Computed values

[r2SCAN] Cu diffusion along the coincidence interface of Ru(0001) with TiN(001), matched at 16:11 surface cells, rotated by 4.3°, TiN strained by 3.1% and -0.2% (remark: this method missed its lab check; an idealized interface): segregation energy relative to the most stable site in bulk Ru (negative = favourable) = -1.31 eV